Simulation summary

## gallium(III) nitride, Os replacing Ga (Os_Ga), spin-polarized, total moment 1 μB at charge state +2 and 0 μB at charge state +1
HSE06 + one-dimensional multiphonon theory results
remark: from an extrapolated curve; other routes probably dominate; such values missed their lab check badly, and real capture can be far faster
σp (direct multiphonon, 300 K, q = +1): 6.3e-22 cm²
σp (direct multiphonon, 150 K, q = +1): 8.3e-23 cm²
σp (direct multiphonon, 450 K, q = +1): 2e-21 cm²
nonradiative hole capture coefficient at 300 K, direct multiphonon emission, for a centre initially in charge state +1: 6.3e-15 cm³/s
thermal activation energy of σp near 300 K, hole capture by the defect in charge state +1: 0.08 eV

## the reaction Ru(acac)3* → Ru(CH3C(O)CHC(CH2)O)(acac)2* + H* on Ru(0001) precovered with 12.6 Si per nm², 1.59 nm² cell, acac: acetylacetonate
RPBE//rev-vdW-DF2 results
remark: the layer has a lower arrangement that the search missed; the barrier may be far too high, as the path may not begin at the reactant's lowest pose; the surface itself rearranges; the layer rearranges into a lower form than its reference; the search may have missed a lower arrangement of the layer; only an estimate, as no saddle converged
saddle-point energy with respect to the gaseous reactant: 1.94 eV

## monoclinic YAl3N4 (space group Cm, monoclinic), interstitial F (F_i), ordered phase of the alloy
DD-RSH-CAM results
r_min(F–Al), charge state q = -1: 1.94 Å

## alpha-aluminum oxide (space group R-3c, rhombohedral), Zn replacing Al (Zn_Al), charge +1, spin 1, about C3 symmetry, nucleus: Al with 6 O at 1.84 to 1.98 Å, 1.9 Å from the atom with the most spin, mean of 3 alike
PBEsol on HSE06 geometries results
atomic spin population (Voronoi partitioning): -0.001 electrons

## silicon, C–As complex (C_i–As_Si), charge -1, Cs symmetry, atom: the defect's C, with 2 Si and 1 As as neighbours
r²SCAN results
on-site force constant along the stiffest axis (all other atoms fixed): 35.0 eV/Å²
self-force constant along the middle principal axis with the rest of the lattice frozen: 21.6 eV/Å²
self-force constant along the softest principal axis with the rest of the lattice frozen: 2.19 eV/Å²

## Pca21-phase Hf0.5Zr0.5O2 doped with 12.5% Gd and 6.25% Ce (cation-site basis) and containing 3.12% compensating O vacancies (O-site basis), fully relaxed, one Hf13Zr13Gd4Ce2O62 special quasirandom structure (SQS), single-domain, x_1 along the long axis and x_3 along P, with P referenced to fluorite
r²SCAN results
remark: not checked against measurements; the polar phase is strongly distorted; a more distorted form of the stress-free polar phase is lower; functionals disagree widely
piezoelectric stress coefficient e33: -0.76 C/m2

## CH3 on the mixed aluminum/cobalt-terminated CoAl (110) surface
optB88-vdW//rev-vdW-DF2 results
remark: the same calculation in rev-vdW-DF2 missed its lab check on binding energies
Gibbs adsorption energy within the harmonic approximation at 200 °C and 10 Pa: -0.95 eV
Gibbs adsorption energy within the harmonic approximation at 300 °C and 10 Pa: -0.71 eV
Gibbs adsorption energy within the harmonic approximation at 400 °C and 10 Pa: -0.46 eV

## dissociation of adsorbed MoONCl2 into adsorbed MoONCl and Cl on Mo/N-terminated β-Mo2N(001)
rev-vdW-DF2 results
remark: this method missed its lab check
activation energy from the adsorbed reactant: 0.15 eV

## InAs (space group F-43m) doped with 6.6×10²⁰ cm⁻³ Ge occupying 3.7% of the As sublattice, without spin-orbit coupling, r2SCAN+rVV10 cell size and shape kept as before doping, periodically spaced neutral dopants
r²SCAN results
remark: not checked against measurements
energy of the lowest VBM-derived level in the doped crystal relative to the undoped VBM: -0.437 eV
weight of the lowest split VBM level in the spectral function: 11 %
doping-induced shift of the second-lowest sublevel of the split valence band edge: 0.144 eV
second-lowest-sublevel spectral weight of the split valence band edge Ev: 88 %

## uncovered (111) face of copper, Cl atom (bonded to Hf, and to Cu of the surface) of intact adsorbed HfCp2Cl2, surface coverage 1.14 nm⁻²
r2SCAN ΔSCF on r2SCAN+rVV10 geometries results
remark: its lab check passed, but had no case like this
Cl 2p3/2 core-level binding energy relative to EF (calibrated against one experimental peak): 198.91 eV

## the gas-phase dissociative ionization e⁻ + AlMe(OH) → AlMe⁺ + OH + 2 e⁻
PBE0-D3(BJ)//ωB97X-D3(BJ) results
remark: not checked against measurements
thermodynamic threshold energy at 0 K: 11.62 eV

## gas-phase protolysis Rh(cod)Cp + CH3OH → Rh(CH3O)(cod) + CpH, cod: 1,5-cyclooctadiene
ωB97X-D3(BJ) results
first reactant's reacting Rh–C bond length: 2.22 Å
Mayer bond index for the Rh-C bond that reacts in the first reactant: 1.81
Hirshfeld charge of Rh in the first reactant: 0.35 e
internuclear distance of the reacting H–O bond in the second reactant: 0.96 Å
H–O Mayer bond order in the second reactant (reacting bond): 0.98